compound; case; theory; remark; result
InxGa1−xAs (x = 0.875)–Al0.6875Ga0.3125As0.1875Sb0.8125 heterointerface on InAs(001); -; HSE06 + SOC; -; "CBO (Al0.6875Ga0.3125As0.1875Sb0.8125 relative to In0.875Ga0.125As) 1.328 eV; VBO (In0.875Ga0.125As relative to Al0.6875Ga0.3125As0.1875Sb0.8125) -0.205 eV; computed band gap E_g of In0.875Ga0.125As 0.256 eV; computed band gap E_g of Al0.6875Ga0.3125As0.1875Sb0.8125 1.379 eV"
YIn on AlGaN2(0001); -; r2SCAN with HSE06 band edges; this method failed its lab check; "electron barrier height 1.26 eV; hole barrier height 2.93 eV"
a-Al0.8Ca0.2O1.4 deposited on 4H-SiC; -; dielectric-dependent PBE0; a learned potential made the glass; computed E_g of the dielectric 6.984 eV
a-Pr0.7La0.3O0.91N0.39 deposited on GaN; -; r2SCAN; a learned potential made the glass; "insulator mass density ρ 5.970 g cm⁻³; ε_∞ of the gate dielectric 5.085"
P4/mmm TaRu(101) on F-43m GaP(110); -; r2SCAN+rVV10; this method failed a lab check: work of separation; W_sep 2.78 J m⁻²
Cu3Se2/AlGaSb2(110) Schottky junction; -; r2SCAN; -; specific interface energy γ_i -0.14 J m⁻²
TiO2(112) (I41/amd) with a rhombohedral LaAlO3(01-12) overlayer; -; r2SCAN+rVV10; -; minimum atom–atom distance between film and substrate 1.81 Å
Pm-3m ScPt3(100) on I4/mcm CsN3(110); -; r2SCAN+rVV10; -; "minimum atom–atom distance between film and substrate 2.07 Å; interfacial dipole energy 1.81 eV"
a-SiO0.44N1.04 deposited on 3C-SiC; -; dielectric-dependent PBE0; "a learned potential made the glass; this method failed its lab check"; computed E_g of the dielectric 5.788 eV
largely disordered AgSr on amorphous HfO2 with 4.5 O/nm² between them; -; r2SCAN; "a learned potential made the glass; this method failed its lab check"; effective work function 3.552 eV
Li2S(111) with a MoC(10-10) overlayer; -; r2SCAN+rVV10; this method failed a lab check: work of separation; W_sep 0.49 J m⁻²
AlxGa1−xAs (x = 0.375)–AlAs1−xPx (x = 0.0625) heterointerface on AlAs0.75P0.25(110); -; HSE06 + SOC; -; "CBO (AlAs0.9375P0.0625 relative to Al0.375Ga0.625As) -0.343 eV; VBO (Al0.375Ga0.625As relative to AlAs0.9375P0.0625) 0.402 eV; computed band gap E_g of Al0.375Ga0.625As 1.854 eV; computed band gap E_g of AlAs0.9375P0.0625 1.913 eV"
Y3Au2 on InAlAs2(001); -; r2SCAN; -; specific interface energy γ_i -0.93 J m⁻²
Ni(111)/WC-terminated W2C(110); -; r2SCAN+rVV10; this method failed its lab check; "W_sep 4.26 J m⁻²; interfacial work of adhesion (bounded above by 2γ of the metal) 4.26 J m⁻²; angle of contact 44 °"
Pt(110) with a cubic LaAlO3(110) (distorted by relaxation) overlayer; -; r2SCAN+rVV10; this method missed its lab check; "static dielectric constant κ of the film's parent bulk crystal perpendicular to the interface 29.5; bulk electronic dielectric constant of the film material normal to the interface 4.48"
P63cm GdInO3(10-10) on Cmcm InI(001); -; r2SCAN+rVV10; -; "W_sep 0.79 J m⁻²; minimum atom–atom distance between film and substrate 2.14 Å; interfacial dipole energy -1.51 eV"
Ba2ZnBi2(011) with an In2S3(001) overlayer; -; r2SCAN+rVV10; -; "W_sep 0.93 J m⁻²; minimum atom–atom distance between film and substrate 2.57 Å; interfacial dipole energy 1.27 eV"
NiAl(110) with a ferroelectric orthorhombic HfO2(110) overlayer; -; r2SCAN+rVV10; this method missed its lab check; electronic contribution to the film's out-of-plane dielectric constant 4.78
Rh(001)/corundum-type Ga2O3(01−12); -; r2SCAN+rVV10; this method failed a lab check: a work of adhesion's change between two substrates; "W_sep 2.18 J m⁻²; interfacial work of adhesion (bounded above by 2γ of the metal) 2.18 J m⁻²; angle of contact 107 °"
GdNbO4(110) with a TmIn3(100) overlayer; -; r2SCAN+rVV10; this method failed a lab check: work of separation; W_sep 1.32 J m⁻²
LiTa3O8(110) with an Au(110) overlayer; -; r2SCAN+rVV10; this method failed a lab check: work of separation; W_sep 0.48 J m⁻²
Fd-3m YRh2(111) on P-6m2 InSe(0001); -; r2SCAN+rVV10; -; "minimum atom–atom distance between film and substrate 2.42 Å; interfacial dipole energy -1.45 eV"
B in place of Ge at the interface of NiGe(212) on Ge(001); 1.55×10¹⁴ per cm²; HSE06; "the contact is strongly strained; this method puts another site lower; an idealized interface; the same calculation in r2SCAN failed its lab check"; "dopant segregation energy (interface minus Ge bulk) -0.22 eV; energy of segregation to the interface from within NiGe -0.62 eV; partitioning energy (bulk NiGe minus bulk Ge) 0.40 eV"
TaIr3/SiGe(001) Schottky junction; -; r2SCAN; -; specific interface energy γ_i 0.28 J m⁻²